First-principles data

Crystal; Case; Functional; Average B–O(phosphoryl) bond length [Å]; ⟨r(B–OOH)⟩ [Å]; ⟨r(B–OH2)⟩ [Å]; H-bond count with outer waters (solute as donor); nHB accepted from outer-shell waters
[B(H2PO4)2(OH)(H2O)] (solvent: water); "tetrahedral, singlet, ligand bound by 2 phosphoryl O, protonated at phosphoryl O ×4; ligand, in any protonation state: phosphate"; B3LYP-D4/C-PCM with 12 explicit outer waters; 1.484; 1.419; 1.513; 4; 6